Formula	Case	Method	Remark	VBM depth below vacuum [eV]
S2 Sn1	sheet, under an in-plane biaxial strain of +3%	PBE	-	6.99
Ge1 Se1	sheet	HSE06@PBE	doubtful	6.52